First-principles data

Formula	Symmetry	Method	Result
CsAc2PtO5	P4/mbm	r²SCAN	mean Bader charge (Cs) 0.81 e; mean Bader charge (Pt) 1.03 e; mean Bader charge (Ac) 2.25 e; mean Bader charge (O) -1.27 e
tetragonal Sr<sub>2</sub>Ca<sub>4</sub>Sb<sub>3</sub>F<sub>2</sub>	I4/mmm	r²SCAN+rVV10	mean Bader charge (Sr) 1.41 e; mean Bader charge (Ca) 1.39 e; mean Bader charge (Sb) -2.17 e; mean Bader charge (F) -0.92 e
orthorhombic Rb<sub>4</sub>As<sub>3</sub>	Cmcm	r²SCAN+rVV10	mean Bader charge (Rb) 0.72 e; mean Bader charge (As) -0.96 e
Ba3SrCa4	I4/mmm	r²SCAN	mean Bader charge (Ba) 0.59 e; mean Bader charge (Sr) 0.75 e; mean Bader charge (Ca) -0.63 e
orthorhombic CaLaPtZn	Amm2	r²SCAN	mean Bader charge (Ca) 1.34 e; mean Bader charge (La) 1.37 e; mean Bader charge (Pt) -1.85 e; mean Bader charge (Zn) -0.86 e
hexagonal Zr6AuTe2	No. 189	r²SCAN	mean Bader charge (Zr) 0.99 e; mean Bader charge (Au) -2.42 e; mean Bader charge (Te) -1.77 e
La4Sb2AsS	P2/m	r²SCAN+rVV10	mean Bader charge (La) 1.61 e; mean Bader charge (Sb) -1.62 e; mean Bader charge (As) -1.74 e; mean Bader charge (S) -1.47 e
PbSnVCl6	P-31c	r²SCAN+U+rVV10	mean Bader charge (Pb) 1.35 e; mean Bader charge (Sn) 1.39 e; mean Bader charge (V) 1.45 e; mean Bader charge (Cl) -0.70 e
MgZn(TeO3)2	C2/c	r²SCAN	mean Bader charge (Mg) 1.77 e; mean Bader charge (Zn) 1.36 e; mean Bader charge (Te) 2.35 e; mean Bader charge (O) -1.31 e
orthorhombic Pd<sub>4</sub>CuTe	Cmcm	r²SCAN	mean Bader charge (Pd) -0.15 e; mean Bader charge (Cu) 0.28 e; mean Bader charge (Te) 0.31 e
tetragonal Cs<sub>2</sub>RbAg<sub>2</sub>F<sub>7</sub>	I4/mmm	r²SCAN	mean Bader charge (Cs) 0.91 e; mean Bader charge (Rb) 0.91 e; mean Bader charge (Ag) 1.20 e; mean Bader charge (F) -0.73 e
orthorhombic Sc<sub>7</sub>Cu<sub>2</sub>Se<sub>2</sub>	Imm2	r²SCAN	mean Bader charge (Sc) 1.26 e; mean Bader charge (Cu) -2.70 e; mean Bader charge (Se) -1.70 e
cubic CrF<sub>3</sub> (chromium(III) fluoride)	Fd-3m	r²SCAN+U	mean Bader charge (Cr) 2.10 e; mean Bader charge (F) -0.70 e
Ni3PdO	Pm-3m	r²SCAN	mean Bader charge (Ni) 0.52 e; mean Bader charge (Pd) -0.46 e; mean Bader charge (O) -1.11 e
hexagonal TaMnSi	P-62m	r²SCAN	mean Bader charge (Ta) 1.05 e; mean Bader charge (Mn) 0.13 e; mean Bader charge (Si) -1.18 e
cubic Y<sub>3</sub>Pd<sub>20</sub>P<sub>6</sub>	Fm-3m	r²SCAN	mean Bader charge (Y) 1.83 e; mean Bader charge (Pd) -0.25 e; mean Bader charge (P) -0.08 e
tetragonal Ba<sub>2</sub>Pt<sub>3</sub>CuGe<sub>4</sub>	P-4m2	r²SCAN	mean Bader charge (Ba) 1.28 e; mean Bader charge (Pt) -1.04 e; mean Bader charge (Cu) -0.05 e; mean Bader charge (Ge) 0.15 e
MoSi2	Pnma	r²SCAN	mean Bader charge (Mo) 0.25 e; mean Bader charge (Si) -0.13 e
ScAl(BO3)2	R-3	r²SCAN	mean Bader charge (Sc) 2.19 e; mean Bader charge (Al) 2.61 e; mean Bader charge (B) 2.43 e; mean Bader charge (O) -1.61 e
orthorhombic CsNaPdAs<sub>2</sub>	Cmcm	r²SCAN+rVV10	mean Bader charge (Cs) 0.70 e; mean Bader charge (Na) 0.84 e; mean Bader charge (Pd) -0.32 e; mean Bader charge (As) -0.61 e
monoclinic Co<sub>3</sub>GeSb<sub>5</sub>	P2/m	r²SCAN	mean Bader charge (Co) -0.15 e; mean Bader charge (Ge) 0.04 e; mean Bader charge (Sb) 0.08 e
tetragonal Rb<sub>2</sub>KCrF<sub>6</sub>	I4/m	r²SCAN+U	mean Bader charge (Rb) 0.91 e; mean Bader charge (K) 0.89 e; mean Bader charge (Cr) 2.04 e; mean Bader charge (F) -0.79 e
orthorhombic Rh<sub>6</sub>Zn<sub>5</sub>Al	Cmmm	r²SCAN	mean Bader charge (Rh) -0.73 e; mean Bader charge (Zn) 0.46 e; mean Bader charge (Al) 2.03 e
tetragonal ZrTiAgAu	P4mm	r²SCAN	mean Bader charge (Zr) 1.03 e; mean Bader charge (Ti) 0.78 e; mean Bader charge (Ag) -0.66 e; mean Bader charge (Au) -1.16 e